First-principles data

sodalite-type Mg4P6N12S was studied in DD-RSH-CAM, where its calculated widest gap near the Fermi level equals 7.583 eV and its calculated gap between filled and empty levels equals 7.583 eV. Within PBEsol, Hf4NbMoN6 (Amm2) is found to have a density of states within about 0.4 eV of the Fermi level of 0.335 states/eV per atom.